Computed values

## oxygen vacancy near the a-Al2O3/a-SiO2 interface, at a depth of 5.9 Å in amorphous SiO2 from interface 2, 2-fold coordinated by Si
HISS results
remark: one site in one model; shallow levels aren't counted
stable charge state q at E_F = E_V (amorphous Al2O3): 2 e
stable charge q with the Fermi energy at the amorphous Al2O3 conduction-band edge: 0.00 e